Compound, Space group, Functional, Density of states within about 0.2 eV of the Fermi level [states/eV per atom], Drude plasma energy (mean over directions) [eV], Drude plasma energy (in the basal plane) [eV], Drude plasma energy (along c) [eV], "Resistivity times mean free path, ρλ (mean over directions) [10⁻¹⁶ Ω m²]", "Resistivity times mean free path, ρλ (in the basal plane) [10⁻¹⁶ Ω m²]"
CdCuP, P63/mmc, r2SCAN meta-GGA, 0.255, 4.407, 4.502, 4.211, 18.25, 17.20